First-principles data

clean (100) facet of ZrN, ordered monolayer of the thiol C6H6S (R-SH → RS* + ½ H2, R = phenyl), 4.77 molecules per nm², 2 per cell by BEEF-vdW on rev-vdW-DF2 geometries (remark: not checked against measurements) -> energy of reaction per attached molecule starting from the unfunctionalised substrate and the gas (negative if downhill) -1.62 eV, bare-substrate work function 2.73 eV
SiO2/Si0.75Ge0.25(110) strained to Si, O atom (bonded to 1 B at 1.35 Å and 1 Si at 1.60 Å with an angle of 151°; bonded to the added B; 4.2 Å into the amorphous SiO2 from the interface) at a Si dangling bond (backed by three O) with B in place of the Si (charge 0; 4.1 Å into the amorphous SiO2 from the interface) in a stack by PBEsol ΔSCF on HSE06 geometries (remark: atoms' shifts narrowly missed their lab check; one small model of the interface) -> O 1s core-level shift relative to the same atom in the defect-free structure 0.24 eV, initial-state contribution to the O 1s core-level shift relative to the same atom without the defect 0.15 eV, final-state (screening) contribution to the O 1s binding energy shift relative to the same atom in the defect-free structure 0.09 eV
V_N near the a-Al2O3/a-Si3N4 interface, 4.1 Å into the amorphous Si3N4 from interface 2, at a site bonded to 2 Si by HISS (remark: one site in one model; the same calculation in HSE06 missed its lab check) -> +1/0 CTL referenced to the VBM of amorphous Si3N4 3.41 eV, 0/-1 CTL referenced to the VBM of amorphous Si3N4 3.63 eV
SnF4(001), reaction SnH2* + F* + SiH4(g) → SnH3* + SiH3F(g) at a top Sn atom (originally bonded to 6 F), 1.65 nm² cell by RPBE//r²SCAN+rVV10 (remark: not checked against measurements; a state may be metastable) -> reaction energy of the ligand's uptake -0.25 eV
V_Si-3H complex near the Si2N2O/Si(001) interface, 3.5 Å into the Si from interface 1 by HISS (remark: one site in one model; a nearby site is lower; a lower state of another sort isn't counted; a broken-symmetry spin state; an unsure charge correction; not checked against measurements) -> energy required to remove 3 H as free atoms, with the charge staying at +2 12.10 eV, energy required to remove 3 H as free atoms, with the charge staying at -1 9.94 eV
In-Ga-Zn oxide (amorphous, 1:4:1 metal atomic ratio), O atom (bonded to 2 Ga and 1 Zn; 3.65 Å from the defect) at an O vacancy holding two H (charge 0; as two H on metals; the missing O was bonded to 1 In, 1 Ga and 1 Zn; nearest metals Zn at 2.1 Å, Ga at 2.2 Å, In at 2.6 Å, Ga at 2.8 Å and Zn at 3.1 Å) by r²SCAN (remark: not checked against measurements; a learned potential made the glass; with the core hole its sign may differ) -> initial-state O 1s core-level binding energy shift relative to the O average in the defect-free film 0.46 eV, initial-state O 1s core-level binding energy shift relative to the same atom in the defect-free structure 0.04 eV
NH-terminated TiN(111) (1 ML of NH on the sites of the next N layer), F atom (bonded to Hf; accepting an H bond from N; one of 4 alike) of intact adsorbed HfF4, coverage 1.08 per nm² by r²SCAN on r²SCAN+rVV10 geometries (remark: an idealized termination) -> ground-state Bader charge of F -0.73 e, atoms-in-molecules (AIM) charge on F with the core vacancy present and its charge counted 0.01 e, gain in QTAIM electron population of the adsorbate due to the core hole (exaggerates the charge transfer) 0.29, range of initial-state F 1s core-level shifts among like atoms (max − min) 0.08 eV
amorphous In-Zn mixed oxide with a molar In-to-Zn ratio of 1:2, Zn atom (bonded to 4 O; 2.69 Å from the defect) at an O vacancy with one H 2.5 Å away (charge -1; as H on metal; the missing O was bonded to 1 In and 3 Zn; the metals nearest to the vacant site are In at 1.6 Å, Zn at 1.8 Å, Zn at 1.8 Å, Zn at 2.1 Å and In at 3.4 Å) by r²SCAN (remark: such values missed their lab check; a learned potential made the glass; it may ionize in a larger cell; metals trap two of the electrons, and in HSE06 such forms are almost never as stable as charge +1) -> ⁶⁷Zn quadrupole coupling C_Q (eQV_zz/h) -13.5 MHz, electric-field-gradient (EFG) asymmetry η 0.64
clean GaAs(110), strained by +3.0% in its plane, neutral P atom on As's site, 1.44 nm² cell by r²SCAN+rVV10 -> mean bond distance from P in the top atomic layer to neighbouring host atoms 2.36 Å, average bond length between P in the second atomic layer and its host neighbors 2.41 Å, mean P–host bond length with P two atomic layers below the topmost layer 2.42 Å, mean P–host nearest-neighbor distance in the fourth atomic layer 2.42 Å, d_avg of the P–host bonds with P in atomic layer 6 2.42 Å
amorphous In-Ga mixed oxide with a molar In-to-Ga ratio of 3:1, O atom (bonded to 3 In and 1 Ga; 2.69 Å from the defect) at an O vacancy holding two H (charge +2; as one H on metal and a hydroxyl; the missing O was bonded to 3 In and 1 Ga; nearest metals In at 2.1 Å, Ga at 2.2 Å, In at 2.2 Å, In at 2.5 Å and In at 3.4 Å) by LAK on r²SCAN geometries (remark: such values missed their lab check; a learned potential made the glass) -> ¹⁷O C_Q 1.71 MHz
hydroxylated β-Ga2O3(010) with 5.8 terminal and 5.8 bridging OH/nm², reaction O-GaEt2* + N2O → O-GaEt(OEt)* + N2 (oxidant's insertion; following O-H* + GaEt3 → O-GaEt2* + C2H6; the grafted Ga is bonded to one O and one OH of the surface), 1.37 nm² cell by transition-state theory on r²SCAN+rVV10 (remark: not checked against measurements) -> lg(k/s⁻¹), adsorbed state → TS, at 300 °C -4.7, lg(k/s⁻¹), adsorbed state → TS, at 400 °C -2.1
reaction Rh(C2H4)2(acac)* → Rh(C2H4)2* + acac* on Rh(211) precovered with 4.5 Si per nm², 1.78 nm² cell, acac: acetylacetonate by rev-vdW-DF2 -> Rh-O bond length in the transition state (breaking bond) 3.21 Å, absolute value of the transition-state imaginary frequency, frozen slab 33 cm-1, q_Bader(ads) at the TS -2.15 e, ZPE correction to the forward barrier -0.07 eV
reaction Al(N(CH3)2)(iPr-amd)* → Al(iPr-amd)* + N(CH3)2* on Al/Cu-terminated θ-CuAl2(101), iPr-amd: N,N'-diisopropylacetamidinate by harmonic transition-state theory on optB88-vdW//rev-vdW-DF2 (remark: the same calculation in rev-vdW-DF2 missed its lab check on barriers) -> 200 °C forward rate constant, log10(k/s⁻¹) 5.8, 300 °C forward rate constant, log10(k/s⁻¹) 7.2, 400 °C forward rate constant, log10(k/s⁻¹) 8.2, lg(k_rev/s⁻¹) at 300 °C, site-normalised, unit coverages 11.0
aluminium nitride, Mg–Y complex (Mg_Al–Y_Al), charge 0, spin 1/2, about Cs symmetry, nucleus: Al with 4 N at 1.85 to 1.88 Å, 1.87 Å from the atom with the most spin, mean of 2 alike by HSE06 (remark: the isotropic part lacks core polarization) -> principal ²⁷Al hyperfine coupling of smallest magnitude -24.7 MHz, ²⁷Al principal hyperfine constant A_ii (middle in magnitude) -26.7 MHz, ²⁷Al principal hyperfine constant A_ii (largest in magnitude) -27.5 MHz
amorphous In-Ga mixed oxide with a molar In-to-Ga ratio of 1:1, O atom (bonded to 4 In; to 3 In without the defect; 2.80 Å from the defect) at an O vacancy holding one H (charge +1; as H on metal; the missing O was bonded to 3 In and 1 Ga; nearest metals In at 2.5 Å, In at 2.5 Å, In at 2.7 Å, Ga at 2.7 Å and In at 3.0 Å) by LAK on r²SCAN geometries (remark: such values missed their lab check; a learned potential made the glass; includes a lasting rearrangement of the glass; the sign means little, as η is near 1) -> ¹⁷O C_Q -2.59 MHz
amorphous Ga-Zn mixed oxide with a molar Ga-to-Zn ratio of 1:2, Zn atom (bonded to 4 O; 2.85 Å from the defect) at interstitial H (charge -1; as H on metal; nearest metals Zn at 1.6 Å, Zn at 1.7 Å, Ga at 2.5 Å, Zn at 2.9 Å and Zn at 2.9 Å) by HSE06 on r²SCAN geometries (remark: such values missed their lab check; a learned potential made the glass; usually not the lowest form at this charge; includes a lasting rearrangement of the glass) -> ⁶⁷Zn quadrupole coupling C_Q (eQV_zz/h) 24.7 MHz